Calculated properties

compound  space group  case  theory  result  experimental value
LiHf4Te8  C2/m  -  r2SCAN meta-GGA  calculated band gap 0.0 eV  -
aluminum diboride (AlB2)  P6/mmm  -  r2SCAN meta-GGA  formation energy -0.1 eV per atom  formation enthalpy = -67 kJ/mol, or -0.231 eV/atom (hexagonal)
platinum disulfide (PtS2)  R-3m  carriers: electrons  PBEsol, with the gap widened to HSE06's  electronic permittivity with the gap widened to HSE06's 10.1; static permittivity with the gap widened to HSE06's 10.8  -
Sr2FePdO6  R-3  -  r2SCAN meta-GGA  formation energy -1.9 eV per atom  -
LiMn2P3O10  P2_1/m  -  r2SCAN+U  bulk modulus 99 GPa  -
SrSn3Se4  Pm  -  strained cells' stresses (r2SCAN+rVV10)  longitudinal modulus, as AMSET was given it 59 GPa  -
cobalt phosphoselenide (CoPSe)  Pbca  -  HSE06 hybrid DFT  complexity factor of the holes in HSE06 4.0; hole mass in HSE06, in the lightest direction 0.35 mₑ; hole mass in HSE06, in the heaviest direction 0.71 mₑ; least vertical distance from the holes' band to the next, near its edge, in HSE06 0.10 eV; assured complexity factor of the holes in HSE06 4.0; assured density-of-states mass of the holes in HSE06 1.14 mₑ  -
Ba2HgO2I2  C2/m  -  HSEsol  formation energy -2.0 eV per atom  -
LaZrTa3O11  C2  -  r2SCAN meta-GGA  density 7.36 g/cm³; energy above competing phases 0 meV/atom; cohesive energy 7.44 eV/atom  -
Sr2Bi2Te5  P-3m1  -  phonons at Γ and the response to a field (r2SCAN+rVV10)  static permittivity, as AMSET was given it 32.1; polar phonon's effective energy 15 meV  -
CdInAlS4  I-4  temperature: 300  HSE06 hybrid DFT  lattice thermal conductivity in its best direction at 300 K by the Boltzmann equation in HSE06 7.85 W/(m K); mean lattice thermal conductivity with one isotope of each element at 300 K by the Boltzmann equation in HSE06 7.33 W/(m K); share of the heat-carrying phonons' scattering that is by four-phonon collisions at 300 K by the Boltzmann equation in HSE06 14.2 %; free path beyond which half of the heat is carried at 300 K by the Boltzmann equation in HSE06 150.1 nm; lattice thermal conductivity along a at 300 K by the Boltzmann equation in HSE06 6.90 W/(m K); lattice thermal conductivity along b at 300 K by the Boltzmann equation in HSE06 6.90 W/(m K)  -
zinc selenide (ZnSe)  -  -  r2SCAN+rVV10  calculated Kane energy of the transition across the least direct gap 13.21 eV  -
Mg2Pd3In  R-3m  (02-21) surface  r2SCAN meta-GGA  work function 4.0 eV  -
Ti4BN2  Cmcm  -  r2SCAN meta-GGA  bulk modulus 229 GPa  -
Zr2AlN MAX phase  -  -  r2SCAN meta-GGA  resistivity at 300 K of a square wire 8 nm wide in r2SCAN, with any correction for spin-orbit coupling 37.7 μΩ cm; Drude lifetime of the electrons at 300 K in r2SCAN, with any correction for spin-orbit coupling 11.9 fs; phonon-limited resistivity at 77 K by Ziman's formula in r2SCAN, with any correction for spin-orbit coupling 2.69 μΩ cm; plasma energy in r2SCAN, with any correction for spin-orbit coupling 4.08 eV; rise of the phonon-limited resistivity with temperature at 300 K in r2SCAN, with any correction for spin-orbit coupling 0.401 % per K; ratio of the highest to the lowest resistivity by direction in r2SCAN, with any correction for spin-orbit coupling 1.34  -
Zr8C2N3  C2/m  -  anisotropic Eliashberg theory in r2SCAN  superconducting temperature by anisotropic Eliashberg theory in r2SCAN 1.4 K  -